Calculated properties

InSb (indium antimonide) (F-43m, no. 216), in shear on (111) along [11-2], other stresses relaxed / r²SCAN / deformation energy (1.4% strain in shear): 0.4 meV/atom / deformation energy (3.5% strain in shear): 2.3 meV/atom / deformation energy (7% strain in shear): 9.1 meV/atom / deformation energy (10.5% strain in shear): 19.7 meV/atom / deformation energy (14% strain in shear): 33.5 meV/atom / deformation energy (17.5% strain in shear): 50.2 meV/atom